Simulation summary

| compound | space group | method | remark | formation enthalpy [eV per atom] |
|---|---|---|---|---|
| Hf6CoSe2 | P-62m, hexagonal | r²SCAN | - | -0.64 |
| SnRe2S5Te | P3m1, trigonal | MS2 | doubtful: it includes the strain energy of another functional's geometry | -0.09 |
| MgGe2 | R-3m, rhombohedral | WC | - | -0.07 |
| TiNb2Ge2 | P4/mbm, tetragonal | GGA-PBEsol | - | -0.62 |
| CsAgO2 | Pmmm | HSE | - | -0.45 |
| Y2Ni4AlSi3 | P-4m2, tetragonal | HSE | doubtful: it includes the strain energy of another functional's geometry | -0.86 |
| Hf2TiS4Se2 | P-3m1, trigonal | rev-vdW-DF2 | - | -1.53 |
| SrZnSSe | R3m, rhombohedral | HSE | - | -1.33 |
| TaNbAu8 | P4/m, tetragonal | r2SCAN+SOC | doubtful: it includes the strain energy of another functional's geometry | -0.03 |
| Ta6PdGa | Pm-3, cubic | MS-B86bl | - | -0.15 |
| HgAt2 | I-42d, tetragonal | GGA-PBEsol | - | -0.37 |
| W2V2Se3Te5 | P3m1, trigonal | MACE-MPA-0 (machine-learned potential) | doubtful: it includes the strain energy of another functional's geometry | -0.35 |
| Pd3C | P6_322, hexagonal | vdW-DF2 | - | 0.24 |
| IrRhNi4Al6 | I4mm, tetragonal | DFT-LDA | doubtful: it includes the strain energy of another functional's geometry | -0.80 |
| Sc4FeCo3 | P4/mmm | GGA-PBEsol | - | -0.29 |
| Cu2CdGeSe4 | Aem2, orthorhombic | GGA-PBEsol | - | -0.30 |
| RbGaAsH | P63mc | HSE | - | -0.45 |
| Ca2Al3Ga5 | C222 | r2SCAN+SOC | - | -0.41 |
| Ta2Nb3Ti2 | R-3m, rhombohedral | HSE | - | 0.09 |
| Pr2O2Se | P-3m1, trigonal | MS-B86bl | - | -3.07 |
| Ag2InGaGeO6 | C2, monoclinic | GGA-PBEsol | - | -1.30 |
| Li4CdN2 | C2/m | MACE-MPA-0 (machine-learned potential) | - | -0.28 |
| H2TeNF5 | P2_1, monoclinic | r2SCAN+D3(BJ) | - | -1.54 |
| laitakarite (Bi4Se3) | - | rev-vdW-DF2 | - | -0.28 |
| RhPd | I4_1/amd, tetragonal | RPA@r2SCAN | - | 0.07 |
| Mo3NbCN3 | Amm2, orthorhombic | TM | - | -0.43 |
| NiGe2SeTe2 | I4/mmm | SOGGA11 | not the ground state; doubtful: it includes the strain energy of another functional's geometry | -0.12 |
| URuB4 | Cmmm, orthorhombic | r²SCAN | doubtful: the cells may be in different spin or electronic states, so their differences needn't come from the stated change | -0.54 |
| Mn2FePtPd2 | P4mm, tetragonal | optB88-vdW | not the ground state; doubtful: it includes the strain energy of another functional's geometry | -0.14 |
| C3H6MoN2O6 | P2_1/m, monoclinic | r2SCAN+rVV10 | - | -0.58 |
| Ag3GeS4 | Pmn2_1, orthorhombic | r²SCAN | - | -0.23 |
| ZrV3Co4Ge4 | Pm, monoclinic | MACE-MPA-0 (machine-learned potential) | - | -0.40 |